First-principles data

Within harmonic transition-state theory on rev-vdW-DF2, the reaction SiH3OC(CH3)(CHC(CH3)(O))* → acac* + SiH3* on Mo(321) (acac: acetylacetonate) (remark: this method missed its lab check on barriers; it probably has a faster way to split) is found to have a log10 of the backward rate constant in s⁻¹ (300 °C, per site at unit coverages) of -0.9 and a log10 of the reaction probability per collision from the gas (300 °C) of 0.0. Within harmonic transition-state theory on r2SCAN+rVV10//rev-vdW-DF2, the surface reaction NH3(ads) + F(ads) → NH2(ads) + HF(ads) on Ru(0001) (remark: the same calculation in rev-vdW-DF2 missed its lab check on barriers) is found to have a log10 of the backward rate constant in s⁻¹ (300 °C, per site at unit coverages) of 10.6.